Task: estimate the GGA-PBEsol result for the band of the antisymmetric C-H stretch of CH3 bonded to Al (6 modes per cell) at the reacting site after the step O-SiMe3* + [AlMe2(OiPr)]2 → O-Al2Me3(OiPr)2* + SiMe4 (earlier: SiMe3(NMe2) binds at O-H and loses NMe2 as HNMe2) on α-cristobalite SiO2(101) with 4.9 single silanols per nm² (1.6 nm² cell) (remark: not checked against measurements; the product may have lower forms).
Answer: per-cell infrared absorption intensity for light polarized normal to the surface 6.4 km/mol

Q: What does rev-vdW-DF2 give for the band of the bend of OH bonded to two Hf (mixed with the antisymmetric Hf-O stretch of O bonded to three Hf; the 3rd highest in wavenumber of 4 such; one mode per cell) at the reacting site after the step O-HfCl3* + H2O → O-HfCl2(OH)* + HCl (earlier: HfCl4 binds at O-H and loses Cl as HCl) on hydroxylated m-HfO₂(1̄11) (2.3 terminal OH and 2.3 μ-OH per nm²) (slab model with a cell area of 1.3 nm²) (remark: not checked against measurements; the product may have lower forms)?
A: The per-cell infrared absorption intensity for light polarized normal to the surface is 0.8 km/mol.

Task: estimate the GGA-PBEsol result for the band of the bend of GeH bonded to three Si (2 modes per cell) at the reacting site after the step H2O(g) → OH* + H* (at neighbouring atoms of two dimers in one row (bare Ge and bare Ge)) on bare Si(001) slab with the (2×1) reconstruction (slab model with a cell area of 2.4 nm²) (remark: not checked against measurements; the product may have lower forms; rough, from few k-points).
Answer: in-plane IR intensity per cell (x + y) 790 km/mol

Q: What does GGA-PBEsol give for the band of the symmetric stretch of H bonded to Ru and Si (mixed with the antisymmetric stretch of H bonded to Ru and Si; 2 modes per cell) at the reacting site before the step Cl* + SiH3* → SiH3Cl (earlier: SiH3Cl dissociates at its bond to Cl) on clean Ru(0001) surface (slab model with a cell area of 1.0 nm²) (remark: not checked against measurements)?
A: The per-cell infrared absorption intensity for light polarized normal to the surface is 9.7 km/mol.

Q: What does GGA-PBEsol give for the band of the Mo-O stretch of O bonded to Mo (the higher in wavenumber of 2 such; one mode per cell) at the reacting site after the step O-H* + O-MoO2Cl* → (O)2MoO2* + HCl (earlier: MoO2Cl2 binds at O-H and loses Cl as HCl) on a-InGaZnO₄ with 6.9 surface OH sites per nm² (slab model with a cell area of 1.2 nm²) (remark: not checked against measurements; one small patch, and a learned potential made the glass; the product may have lower forms; rough, from few k-points)?
A: The in-plane IR intensity per cell (x + y) is 43 km/mol.

Task: estimate the rev-vdW-DF2 result for the band of the bend of NH bonded to two Si (mixed with the antisymmetric Si-N stretch of NH bonded to two Si; the lower in wavenumber of 2 such; one mode per cell) at the reacting site after the step Ru(chd)(CO)3 → Ru(chd)(CO)2* + CO (chd = 1,3-cyclohexadiene) on β-Si₃N₄(0001) with surface densities of 6.0 nm⁻² for NH₂ and 6.0 nm⁻² for NH (slab model with a cell area of 1.5 nm²) (remark: not checked against measurements; the product may have lower forms).
Answer: per-cell infrared absorption intensity for light polarized normal to the surface 11 km/mol